First-principles data

[HSE06 hybrid DFT] K2PF5 (I4mm) (remark: doubtful): hole effective mass (harmonic mean over directions) = 4.557 m0
[r2SCAN meta-GGA] GaInMgTe4 (I-4): hole effective mass (harmonic mean over directions) = 0.315 m0, VRH shear modulus G = 15.66 GPa, Hill-averaged Young's modulus = 39.48 GPa, stiffness matrix element C11 = 40.15 GPa, stiffness matrix element C12 = 21.02 GPa
[DFT-LDA] KAsS2 (P-3m1): hole effective mass (harmonic mean over directions) = 0.822 m0, VRH shear modulus G = 31.80 GPa, Hill-averaged Young's modulus = 80.04 GPa, stiffness matrix element C11 = 97.89 GPa, stiffness matrix element C12 = 33.99 GPa
[DFT-LDA] LaYV2O8 (I-4): hole effective mass (harmonic mean over directions) = 2.026 m0
[r2SCAN meta-GGA] AlGa4AgS8 (P-42m): hole effective mass (harmonic mean over directions) = 1.196 m0
[MS2] ordered Cs1.5Rb0.5S (P-4m2): hole effective mass (harmonic mean over directions) = 2.310 m0
[SG4] CsMg4P2As (P4/mmm): hole effective mass (harmonic mean over directions) = 1.273 m0, VRH shear modulus G = 19.84 GPa, Hill-averaged Young's modulus = 48.70 GPa, stiffness matrix element C11 = 83.83 GPa, stiffness matrix element C12 = 15.07 GPa
[BLYP] Pt2ZrO6 (P-31m) (remark: doubtful): hole effective mass (harmonic mean over directions) = 2.317 m0